According to r²SCAN+U, AlO$_4$Ti$_2$ (I$\bar{4}$) has a volume of 10.6 Å^3/atom.
According to r²SCAN+rVV10, F$_4$H$_2$K (P$\bar{1}$) has a volume of 12.2 Å^3/atom.
According to DFT (r2SCAN), N$_3$Ta$_2$V$_4$Zn$_3$ (C2/c) has a volume of 11.8 Å^3/atom.
According to r²SCAN+rVV10, Na$_3$PaSe$_4$ (Cmmm) has a volume of 25.4 Å^3/atom.
At the DFT (r2SCAN) level, NiAu6Zn3 (P21/m) shows a volume of 15.7 Å^3/atom.
According to r²SCAN+U, CsBaPuCl6 (P-31c) has a volume of 41.0 Å^3/atom.
According to DFT (r2SCAN), Ca6Tc2N6H (R-3) has a volume of 14.8 Å^3/atom.
At the DFT (r2SCAN) level, Ti2AgAl (P4/mmm) shows a volume of 16.6 Å^3/atom.
According to r²SCAN+rVV10, Ba$_4$P$_4$Ta (P4$_2$/nmc) has a volume of 32.1 Å^3/atom.
According to DFT (r2SCAN), Y2Ni4CuGe3 (P-4m2) has a volume of 15.5 Å^3/atom.
According to r²SCAN+rVV10, AgK$_2$LiTe$_2$ (Ibam) has a volume of 29.6 Å^3/atom.
At the DFT (r2SCAN) level, PtTa (P4/mmm) shows a volume of 16.1 Å^3/atom.
At the DFT (r2SCAN) level, Sr2GdNbO6 (P21/c) shows a volume of 14.3 Å^3/atom.
At the DFT (r2SCAN) level, As$_2$Ca$_6$NS (P2$_1$/c) shows a volume of 24.3 Å^3/atom.
At the r²SCAN+rVV10 level, Br$_5$NaTc (C2/c) shows a volume of 28.5 Å^3/atom.
According to DFT (r2SCAN), GeNa (C2/c) has a volume of 24.6 Å^3/atom.